Computed values

compound, case, functional, remark, "min. d(B–Ta), adsorbate B to surface Ta [angstrom]"
"B2H6/θ-TaN(0001), bare Ta termination", "coverage 1.12 per nm², reacted: split into BH (on Ta), 3 × H (on Ta) and BH2 (on Ta), 5 B-H bonds opened", rev-vdW-DF2, "the surface is metastable, as it has a lower form", 2.15